{"compound": "TaCr2 contact on AlGaAs2 (001)", "method": "r²SCAN with HSE06 band edges", "remark": "this method failed its lab check", "Schottky barrier height for electrons [eV]": 1.04, "Schottky barrier height for holes [eV]": 0.70}
{"compound": "monolayer WSe2 on Zn(10-10)", "method": "r²SCAN+rVV10 with HSE06 band edges", "remark": "this method failed a lab check: a barrier's change between two contacts, against spectra", "Schottky barrier height for electrons [eV]": 0.88, "Schottky barrier height for holes [eV]": 0.87}